Simulation summary

B2GP-PLYP-D3(BJ)//ωB97X-D3(BJ) predicts that the fragmentation of gaseous Te(OH)2 into Te(OH) and OH⁻ upon electron capture (remark: not checked against measurements) has a thermochemical threshold Eth(0 K) of 1.07 eV.
B2GP-PLYP-D3(BJ)//ωB97X-D3(BJ) gives the InH(OH) + H⁺ + 2e⁻ channel in the electron ionization of gas-phase InH2(OH) (remark: not checked against measurements) a thermochemical threshold Eth(0 K) of 16.42 eV.